formula  space group  case  theory  result
NbWS$_{4}$  -  2D sheet, +2% in-plane uniaxial strain perpendicular to the shortest lattice vector  DFT-r2SCAN  work function 6.06 eV
ordered LiTa$_{0.5}$Nb$_{0.5}$O$_{3}$  C2  -  GW (G0W0@PBEsol)  calculated band gap 5.63 eV
WTi$_{3}$Si$_{4}$  Pm  +0.5% strain applied along the [100] axis  PET-OMat-S (machine-learned potential)  energy relative to the unstrained cell 0.351 meV/atom; uniaxial stress, positive in tension 1.484 GPa
ordered Ta$_{0.25}$Nb$_{0.75}$N  Pmm2  -  PET-OMAD-S (machine-learned potential)  bulk modulus 299 GPa